Simulation summary

MACE-MPA-0 (machine-learned potential) predicts that Sn substituting for In (site 3 of 6) in In6AlAs4Sb3 (Cm) (1 in 18) has a ΔE_sub of 0.73 eV.